Within r2SCAN, the (10-10) surface of TiNi2Si6 (P-3m1) (9.6 Å film) is found to have a WF of 4.91 eV. the (100) tetragonal MoCr₄ surface (I4/m) (d_slab = 9.7 Å) was studied in LDA, where its WF equals 4.38 eV.